{"formula": "ZrTa4Nb5", "sg": "P4/mmm", "case": "(100) surface, ending in 5 Nb over ZrTa4", "xc": "r²SCAN", "WF [eV]": 3.62}
{"formula": "In5YCa4", "sg": "P4/mmm, no. 123", "case": "(001) slab, top layer Ca, then In, Ca, In, Ca, In and Ca", "xc": "r²SCAN", "WF [eV]": 2.88}
{"formula": "Ba4TiRu3O12", "sg": "R-3m", "case": "(01-12) surface, ending in BaO over BaO", "xc": "r²SCAN", "WF [eV]": 2.14}
{"formula": "B2 RhY", "sg": "Pm-3m, no. 221", "case": "(111) slab, top layer a half-occupied layer of Rh, then Y", "xc": "r²SCAN", "WF [eV]": 3.29}
{"formula": "B2 AgY", "case": "(111) slab, top layer Y, then Ag", "xc": "r²SCAN", "WF [eV]": 2.60}
{"formula": "Ti2HfO", "sg": "Cmmm, no. 65", "case": "(010) slab, top layer HfO, then Ti", "xc": "r²SCAN", "WF [eV]": 3.20}
{"formula": "PaP2", "sg": "P4/nmm, no. 129", "case": "(100) slab, top layer a half-occupied layer of PaP2, then PaP2", "xc": "r²SCAN", "WF [eV]": 4.73}
{"formula": "Sc2CoAl8", "sg": "P4/mmm", "case": "(100) surface, ending in 5 Al over Sc2CoAl3", "xc": "r²SCAN", "WF [eV]": 4.51}
{"formula": "Cu6Zn3Sn3Se4S8", "sg": "Cm", "case": "(20-1) surface, ending in Cu6Se4S2 over Zn3Sn3S6", "xc": "r²SCAN", "WF [eV]": 5.64}
{"formula": "orthorhombic CuTe", "case": "(001) slab, top layer Te, then Cu", "xc": "r2SCAN+rVV10", "WF [eV]": 4.66}
{"formula": "Ni12Y2P7", "sg": "P-6, no. 174", "case": "(11-20) slab, top layer Y (out of Y2P), then NiP and P", "xc": "r²SCAN", "WF [eV]": 3.56}
{"formula": "RhMg2Sc", "sg": "I4/mmm, no. 139", "case": "(103) slab, top layer Rh, then Sc", "xc": "r²SCAN", "WF [eV]": 3.65}
{"formula": "Al2InPd3Y3", "sg": "Amm2, no. 38", "case": "(011) slab, top layer YAl, then Pd", "xc": "r²SCAN", "WF [eV]": 3.43}
{"formula": "GaCoHo", "sg": "Pnma, no. 62", "case": "(100) slab, top layer Ho, then Co", "xc": "r²SCAN", "WF [eV]": 2.65}
{"formula": "Al3Au2IrZr2Hf", "sg": "Amm2, no. 38", "case": "(011) slab, top layer Zr, then Au", "xc": "r²SCAN", "WF [eV]": 3.49}
{"formula": "Sn2Ag2ScY", "sg": "P3m1, no. 156", "case": "(0001) slab, top layer Y, then Sn", "xc": "r²SCAN", "WF [eV]": 3.09}